[rev-vdW-DF2//r2SCAN+rVV10] OH-terminated a-SiO₂, 4.1 OH/nm², etch step (*O)2Si(OH)2 + HF(g) + H2O(g) → (*O)2SiF(OH) + H2O(g) + H2O(g) (HF replacing OH, with H2O as the proton's relay), Si site with initial Si–O bond lengths of 1.60, 1.63, 1.64 and 1.64 Å, cell area 1.45 nm² (remark: not checked against measurements; one patch of a glass that a learned potential made; one site of one small amorphous model; the surface is metastable, as it has a lower form): ΔEco-ads of the two molecules prior to reaction (negative means binding) = -1.37 eV, energy change of reaction, separated reactants to products after desorption = -0.14 eV, energy of reaction at the most favorable site found, from isolated reactants to desorbed products = -0.27 eV, reaction energy to the adsorbed products, referenced to the separated reactants, excluding desorption = -0.93 eV, co-desorption energy of the two gaseous products = 0.78 eV